Calculations on BaLaNbVO₆ (P4̄2₁m, No. 113) with r²SCAN, from the optical spectrum yield an intraband plasma frequency of 2.06 eV.